Simulation summary

According to LDA, Hf5CuZn4 (P4/mmm) (remark: doubtful: it includes the strain energy of another functional's geometry) has a heat of formation of -0.14 eV/atom. According to r2SCAN, a neutral Y vacancy in YZrN2 (P4/mmm) (32-atom cell) has an average outward displacement of the defect's nearest neighbors of 0.059 Å and a maximum atomic displacement in the host lattice of 0.090 Å. According to r2SCAN, LaCu2Al3 (P6/mmm) has a cell length a of 5.456 Å and a unit-cell parameter c of 4.099 Å. According to HSE06, a neutral vacancy on the In sublattice (V_{In}) in Ca3InN3 (P6_3/m) (28-site supercell) has a calculated energy of the lowest unoccupied state relative to the highest occupied state of 0.833 eV, a total magnetization of the cell of 3 μB and a maximum spin magnetic moment on a single atom of 0.813 μB. According to PBEsol+DMFT, YRuSn2 (Cmcm) has a calculated VBM–CBM gap of 0.00 eV. At the LDA level, an ultrathin sheet of Sn3TeSe8 (R-3m) (2 ML) shows an electron affinity (EA) of 5.72 eV. According to HSE06, a film, in (101) orientation, of Sc2O (roughly 12 Å in thickness, outermost Sc sites occupied by Lu) has a calculated VBM–CBM gap of 0.00 eV. According to LDA, RhSeI (P2_1/m) (remark: doubtful: it relaxed to a cell whose proportions differ from the given one's by over 8%) has an average volume per atom of 23.9 A^3/atom. According to r2SCAN, Co substituting for Ta (Co_{Ta}) in TaMoN (P4/nmm) (substituted fraction x = 1/8) has a cell length a of 3.078 Å, a unit-cell parameter c of 7.759 Å, a ⟨d⟩ from the doped site to its 5 NNs of 2.276 Å and a relative variation of the volume per atom of -0.679 %. According to MACE-MPA-0 (machine-learned potential), Hf5TaFe4 (P4/mmm) has a heat of formation of -0.21 eV/atom. According to r2SCAN, NbNiB (P-62m) has a cell length a of 5.889 Å and a unit-cell parameter c of 3.294 Å. According to CAM-B3LYP, a neutral Mg antisite on the Zn site (Mg_{Zn}) (site 5 of 5) in MgZn7SSe7 (Cm) (32-site supercell) has a calculated largest eigenvalue gap in the neighborhood of the Fermi level of 5.523 eV and a calculated energy of the lowest unoccupied state relative to the highest occupied state of 5.523 eV.